Calculated properties

crystal, system, method, remark, "core-level Hf 4f7/2 binding-energy shift (relative to Hf bonded to 4 I in gaseous HfI4, after adding the adsorbate-free surface's work function) [eV]"
clean CoSi2(111) surface with Si–Co–Si trilayer termination, "Hf atom (in HfI3; bonded to 3 I, and to 4 Si and 3 Co of the surface) of reacted HfI4 (split into HfI3 (on Co and Si) and I (on Co and Si)), adsorption density 0.91 nm⁻²", PBEsol ΔSCF on r2SCAN+rVV10 geometries, not checked against measurements; other products may be lower; less sure for a transition metal in a compound, -2.48